DFT results

YAG (Y3Al5O12) (space group Ia-3d) | Boltzmann equation in r²SCAN | wave-like tunneling fraction of the lattice thermal conductivity at 300 K from the Boltzmann transport equation with r2SCAN 11 % | κl,avg at T = 300 K (r²SCAN) 9.6 W m⁻¹ K⁻¹ | highest-to-lowest directional ratio of lattice thermal conductivity κl at 300 K obtained by solving the BTE with r2SCAN force constants 1.00 | lattice thermal conductivity along the least conductive direction at 300 K (BTE, r2SCAN) 9.58 W m⁻¹ K⁻¹ | mean fractional phonon linewidth at T = 300 K from r²SCAN Boltzmann transport calculations 1.2 % [expt.: thermal conductivity = 13 W/(m K) (undoped host)]
Ba2Cu2ThS5 (space group C2/m, monoclinic) | DFT-r2SCAN | wave-like tunneling fraction of the lattice thermal conductivity at 300 K from the Boltzmann transport equation with r2SCAN 7 % | κL,max/κL,min (r2SCAN, 300 K) 1.6 | κ_lat along the lowest-conductivity axis (T = 300 K, r²SCAN) 1.49 W m⁻¹ K⁻¹ | mean relative phonon linewidth at 300 K (r2SCAN) 3.9 % | r2SCAN-BTE phonon thermal conductivity at 300 K, maximised over all directions 2.40 W m⁻¹ K⁻¹ | mean free path above which phonons carry half of the heat at 300 K (Boltzmann transport, r²SCAN) 24.5 nm
La2O2Se (lanthanum oxyselenide) (space group I4/mmm, tetragonal), temperature: 300 | DFT-r2SCAN | wave-like tunneling fraction of the lattice thermal conductivity at 300 K from the Boltzmann transport equation with r2SCAN 2 % | four-phonon scattering fraction for heat-carrying modes at 300 K from the Boltzmann transport equation with r2SCAN 14 %
GaAs (gallium arsenide) | Boltzmann equation in r²SCAN | wave-like tunneling fraction of the lattice thermal conductivity at 300 K from the Boltzmann transport equation with r2SCAN 0.0 % | κl,avg at T = 300 K (r²SCAN) 44.2 W m⁻¹ K⁻¹ | highest-to-lowest directional ratio of lattice thermal conductivity κl at 300 K obtained by solving the BTE with r2SCAN force constants 1.00 | lattice thermal conductivity along the least conductive direction at 300 K (BTE, r2SCAN) 44.24 W m⁻¹ K⁻¹ | mean fractional phonon linewidth at T = 300 K from r²SCAN Boltzmann transport calculations 0.5 % [expt.: thermal conductivity = 46 W/(m K) (typical value)]
BaPr2ZnS5 (space group I4/mcm, tetragonal) | Boltzmann equation in r²SCAN | wave-like tunneling fraction of the lattice thermal conductivity at 300 K from the Boltzmann transport equation with r2SCAN 19 % | r2SCAN BTE lattice thermal conductivity at 300 K, averaged over x, y and z 1.38 W m⁻¹ K⁻¹ | κL,max/κL,min (r2SCAN, 300 K) 1.0 | κ_lat along the lowest-conductivity axis (T = 300 K, r²SCAN) 1.35 W m⁻¹ K⁻¹ | mean relative phonon linewidth at 300 K (r2SCAN) 3.7 %
RbYBeF6 (space group P21/m, monoclinic) | Boltzmann equation in r²SCAN | wave-like tunneling fraction of the lattice thermal conductivity at 300 K from the Boltzmann transport equation with r2SCAN 19 % | κl,avg at T = 300 K (r²SCAN) 2.11 W m⁻¹ K⁻¹ | highest-to-lowest directional ratio of lattice thermal conductivity κl at 300 K obtained by solving the BTE with r2SCAN force constants 1.49 | lattice thermal conductivity along the least conductive direction at 300 K (BTE, r2SCAN) 1.79 W m⁻¹ K⁻¹ | mean fractional phonon linewidth at T = 300 K from r²SCAN Boltzmann transport calculations 3.7 %
CdSnF6 (space group R-3, rhombohedral) | Boltzmann equation in r²SCAN | wave-like tunneling fraction of the lattice thermal conductivity at 300 K from the Boltzmann transport equation with r2SCAN 13 % | κl,avg at T = 300 K (r²SCAN) 2.44 W m⁻¹ K⁻¹ | highest-to-lowest directional ratio of lattice thermal conductivity κl at 300 K obtained by solving the BTE with r2SCAN force constants 1.37 | lattice thermal conductivity along the least conductive direction at 300 K (BTE, r2SCAN) 2.17 W m⁻¹ K⁻¹ | mean fractional phonon linewidth at T = 300 K from r²SCAN Boltzmann transport calculations 5.1 %
ScIn(PO4)2 (space group I-4m2, tetragonal) | DFT-r2SCAN | wave-like tunneling fraction of the lattice thermal conductivity at 300 K from the Boltzmann transport equation with r2SCAN 4 % | highest-to-lowest directional ratio of lattice thermal conductivity κl at 300 K obtained by solving the BTE with r2SCAN force constants 1.26 | lattice thermal conductivity along the least conductive direction at 300 K (BTE, r2SCAN) 8.75 W m⁻¹ K⁻¹ | mean fractional phonon linewidth at T = 300 K from r²SCAN Boltzmann transport calculations 1.4 % | r2SCAN-BTE phonon thermal conductivity at 300 K, maximised over all directions 11.00 W m⁻¹ K⁻¹ | mean free path above which phonons carry half of the heat at 300 K (Boltzmann transport, r²SCAN) 29.9 nm
10H-zinc sulfide | DFT-r2SCAN | wave-like tunneling fraction of the lattice thermal conductivity at 300 K from the Boltzmann transport equation with r2SCAN 2 % | κL,max/κL,min (r2SCAN, 300 K) 1.2 | κ_lat along the lowest-conductivity axis (T = 300 K, r²SCAN) 24.17 W m⁻¹ K⁻¹ | mean relative phonon linewidth at 300 K (r2SCAN) 1.8 % | r2SCAN-BTE phonon thermal conductivity at 300 K, maximised over all directions 28.67 W m⁻¹ K⁻¹ | mean free path above which phonons carry half of the heat at 300 K (Boltzmann transport, r²SCAN) 303.9 nm
inverse spinel magnesium orthotitanate (space group Imma, orthorhombic) | Boltzmann equation in r²SCAN | wave-like tunneling fraction of the lattice thermal conductivity at 300 K from the Boltzmann transport equation with r2SCAN 18 % | κl,avg at T = 300 K (r²SCAN) 5.13 W m⁻¹ K⁻¹ | highest-to-lowest directional ratio of lattice thermal conductivity κl at 300 K obtained by solving the BTE with r2SCAN force constants 3.07 | lattice thermal conductivity along the least conductive direction at 300 K (BTE, r2SCAN) 2.83 W m⁻¹ K⁻¹ | mean fractional phonon linewidth at T = 300 K from r²SCAN Boltzmann transport calculations 7.1 %
alpha-aluminum arsenate | Boltzmann equation in r²SCAN | wave-like tunneling fraction of the lattice thermal conductivity at 300 K from the Boltzmann transport equation with r2SCAN 9 % | κl,avg at T = 300 K (r²SCAN) 4.65 W m⁻¹ K⁻¹ | highest-to-lowest directional ratio of lattice thermal conductivity κl at 300 K obtained by solving the BTE with r2SCAN force constants 2.02 | lattice thermal conductivity along the least conductive direction at 300 K (BTE, r2SCAN) 3.47 W m⁻¹ K⁻¹ | mean fractional phonon linewidth at T = 300 K from r²SCAN Boltzmann transport calculations 1.9 %
PbBeSiO4 (space group Cm, monoclinic) | Boltzmann equation in r²SCAN | wave-like tunneling fraction of the lattice thermal conductivity at 300 K from the Boltzmann transport equation with r2SCAN 9 % | κl,avg at T = 300 K (r²SCAN) 3.38 W m⁻¹ K⁻¹ | highest-to-lowest directional ratio of lattice thermal conductivity κl at 300 K obtained by solving the BTE with r2SCAN force constants 1.76 | lattice thermal conductivity along the least conductive direction at 300 K (BTE, r2SCAN) 2.49 W m⁻¹ K⁻¹ | mean fractional phonon linewidth at T = 300 K from r²SCAN Boltzmann transport calculations 3.6 %
cubic zinc peroxide | DFT-r2SCAN | wave-like tunneling fraction of the lattice thermal conductivity at 300 K from the Boltzmann transport equation with r2SCAN 3 % | highest-to-lowest directional ratio of lattice thermal conductivity κl at 300 K obtained by solving the BTE with r2SCAN force constants 1.00 | lattice thermal conductivity along the least conductive direction at 300 K (BTE, r2SCAN) 12.86 W m⁻¹ K⁻¹ | mean relative phonon linewidth at 300 K (r2SCAN) 2.3 % | r2SCAN-BTE phonon thermal conductivity at 300 K, maximised over all directions 12.86 W m⁻¹ K⁻¹ | mean free path above which phonons carry half of the heat at 300 K (Boltzmann transport, r²SCAN) 51.8 nm
colquiriite-type LiCaGaF6 | DFT-r2SCAN | wave-like tunneling fraction of the lattice thermal conductivity at 300 K from the Boltzmann transport equation with r2SCAN 16 % | highest-to-lowest directional ratio of lattice thermal conductivity κl at 300 K obtained by solving the BTE with r2SCAN force constants 1.01 | lattice thermal conductivity along the least conductive direction at 300 K (BTE, r2SCAN) 3.95 W m⁻¹ K⁻¹ | mean fractional phonon linewidth at T = 300 K from r²SCAN Boltzmann transport calculations 4.1 % | r2SCAN-BTE phonon thermal conductivity at 300 K, maximised over all directions 3.98 W m⁻¹ K⁻¹ | mean free path above which phonons carry half of the heat at 300 K (Boltzmann transport, r²SCAN) 20.3 nm
CdGe(PO4)2 (space group C2/m, monoclinic) | Boltzmann equation in r²SCAN | wave-like tunneling fraction of the lattice thermal conductivity at 300 K from the Boltzmann transport equation with r2SCAN 9 % | κl,avg at T = 300 K (r²SCAN) 4.01 W m⁻¹ K⁻¹ | highest-to-lowest directional ratio of lattice thermal conductivity κl at 300 K obtained by solving the BTE with r2SCAN force constants 2.98 | lattice thermal conductivity along the least conductive direction at 300 K (BTE, r2SCAN) 2.02 W m⁻¹ K⁻¹ | mean fractional phonon linewidth at T = 300 K from r²SCAN Boltzmann transport calculations 2.3 %
LaZnPO (space group P4/nmm) | Boltzmann equation in r²SCAN | wave-like tunneling fraction of the lattice thermal conductivity at 300 K from the Boltzmann transport equation with r2SCAN 2 % | r2SCAN BTE lattice thermal conductivity at 300 K, averaged over x, y and z 7.91 W m⁻¹ K⁻¹ | highest-to-lowest directional ratio of lattice thermal conductivity κl at 300 K obtained by solving the BTE with r2SCAN force constants 2.70 | lattice thermal conductivity along the least conductive direction at 300 K (BTE, r2SCAN) 3.71 W m⁻¹ K⁻¹ | mean fractional phonon linewidth at T = 300 K from r²SCAN Boltzmann transport calculations 2.1 % | r2SCAN lattice thermal conductivity at 300 K for a grain size of 20 nm 3.5 W m⁻¹ K⁻¹
FePSe (space group P21/c, monoclinic) | Boltzmann equation in r²SCAN | wave-like tunneling fraction of the lattice thermal conductivity at 300 K from the Boltzmann transport equation with r2SCAN 1 % | κl,avg at T = 300 K (r²SCAN) 30.1 W m⁻¹ K⁻¹ | highest-to-lowest directional ratio of lattice thermal conductivity κl at 300 K obtained by solving the BTE with r2SCAN force constants 1.34 | lattice thermal conductivity along the least conductive direction at 300 K (BTE, r2SCAN) 24.88 W m⁻¹ K⁻¹ | mean fractional phonon linewidth at T = 300 K from r²SCAN Boltzmann transport calculations 0.2 %